With v2-sregTM, we obtain for Va_Au× (8-fold site) in tetragonal Sr2Au3Ga4Bi (space group P-4m2) (30 atoms per supercell) a density of states within about 0.4 eV of the Fermi energy of 0.365 states/eV per atom. With PBEsol, we obtain for O_i× in cubic Si (space group Ia-3) (32 atoms per supercell) a largest host-atom relaxation distance of 0.421 Å. Calculations on the cubic CdO(111) surface (space group Pm-3n) (film 7.2 angstroms in thickness) with HSE06 yield an IP of 6.56 eV. With PBEsol, we obtain for Mg_i× in monoclinic Mg3Cd5S6Se2 (space group Cm) (32-atom supercell, elemental reference states) an E_f of 1.50 eV.